{"formula": "W5Mo", "sg": "Cmmm", "xc": "WC", "DOS within ~0.4 eV of EF [states/eV per atom]": 0.523}
{"formula": "NbS4Te", "sg": "C2/m", "xc": "DFT (LDA)", "DOS within ~0.4 eV of EF [states/eV per atom]": 0.496, "maximum phonon frequency at Γ (simulation cell) [1/cm]": 325.4}
{"formula": "Sb4SnY3", "sg": "Pm-3m", "xc": "r2SCAN+rVV10", "DOS within ~0.4 eV of EF [states/eV per atom]": 0.281}
{"formula": "EuZn", "sg": "P4/mmm", "xc": "HISS", "DOS within ~0.4 eV of EF [states/eV per atom]": 0.566, "maximum spin magnetic moment on a single atom [Bohr magnetons]": 7.026}
{"formula": "Mg3S4Se2Sn3", "sg": "P3m1", "xc": "DFT (LDA)", "DOS within ~0.4 eV of EF [states/eV per atom]": 0.120}
{"formula": "barium cuprate", "sg": "Cmmm", "xc": "DFT-r2SCAN", "DOS within ~0.4 eV of EF [states/eV per atom]": 0.204}
{"formula": "Mg3N3W", "sg": "Cmcm", "xc": "HSE12s", "DOS within ~0.4 eV of EF [states/eV per atom]": 0.051}
{"formula": "S4Se4Sn2TaZr", "sg": "C2/m", "xc": "DFT (LDA)", "DOS within ~0.4 eV of EF [states/eV per atom]": 0.248}